Calculated properties

crystal	system	functional	remark	result
bare Mo(110)	reaction Mo(CO)6 → Mo(CO)5* + CO* at a full inhibitor layer of hexanethiol (bound by HexSH → C6H13* + S* + ½ H2; 2.6 per nm²), 1.54 nm² cell	r2SCAN+rVV10	not checked against measurements; other bonds change too; the inhibitors move aside, over an unknown barrier	reaction energy (from the separated reactants to the adsorbed products) -1.51 eV
H2O(ads) → OH(ads) + H(ads) on Ir(111) at an O precoverage of 9.7 nm⁻²	surface cell area 1.03 nm²	rev-vdW-DF2	not checked against measurements; the layer rearranges into a higher form than its reference, and a lower one may exist; the search may have missed a lower arrangement of the layer	reaction energy (each species adsorbed separately) 0.98 eV
surface reaction TiI4* + AlCl3* ⟶ AlCl3I* + TiI3* on the Al-terminated Al3Ti(110) slab	-	r2SCAN+rVV10//rev-vdW-DF2	this method puts whole depositions too far uphill; may include the slab's own magnetism	reaction energy (each species adsorbed separately) 0.87 eV
loss of one F atom from adsorbed SiH2F to the surface, forming SiH2* and F*, on Si-terminated CoSi2(111)	-	r2SCAN+rVV10//rev-vdW-DF2	not checked against measurements	reaction energy (each species adsorbed separately) 0.01 eV
a-Al2O3 (7.2 OH/nm²)	reaction O-H* + MoO2Cl2 → O-MoO2Cl* + HCl at a full inhibitor layer of butylamine (bound by BuNH2 + OH* → C4H10N* + H2O; 3.6 per nm²), 1.11 nm² supercell	optB88-vdW//r2SCAN+rVV10	not checked against measurements; one patch of a glass that a learned potential made; the slab has a lower form	reaction energy (from the separated reactants to the adsorbed products) -0.45 eV
H-passivated 4H-SiC(0001) with one H atom per top-layer Si	reaction Si-H* + Ru(EtCp)2 → Si-Ru(EtCp)* + EtCpH (Ru(EtCp)2 = bis(ethylcyclopentadienyl)ruthenium), 0.98 nm² supercell	HSE06-D3(BJ)//r2SCAN+rVV10	not checked against measurements; on the hexagonally stacked one of this polytype's two terraces; the gaseous product is hardly bound there	reaction energy (from the separated reactants to the adsorbed products) 2.70 eV
bare (111) face of copper	reaction Hf(MeCp)2Me(OMe) → Hf(MeCp)2(OMe)* + Me* (Hf(MeCp)2Me(OMe) = methoxo(methyl)bis(methylcyclopentadienyl)hafnium) at a full inhibitor layer of pyridine (bound by pyridine → C5H4N* + ½ H2; 4.7 per nm²), less one molecule per cell,, 1.48 nm² supercell	r2SCAN+rVV10	not checked against measurements; a product has no bond to the surface, and might desorb	reaction energy (from the separated reactants to the adsorbed products) 0.28 eV
a-SiO2 (4.1 OH/nm²)	reaction [CH3O3S]* + Hf(NMe2)4 → NMe2* + [CH3O3S]Hf(NMe2)3 (Hf(NMe2)4 = tetrakis(dimethylamido)hafnium) at a full inhibitor layer of methanesulfonic acid (bound by MeSO3H + OH* → CH3SO3* + H2O; 3.4 per nm²), 1.45 nm² supercell	optB88-vdW//r2SCAN+rVV10	not checked against measurements; one patch of a glass that a learned potential made; the slab has a lower form	reaction energy (from the separated reactants to the adsorbed products) -1.78 eV